Compound & Symmetry & Theory & Atomic volume [Å^3/atom] \\
\hline
NbW₄Co₅ & P4/mmm & DFT (PBEsol) & 13.1 \\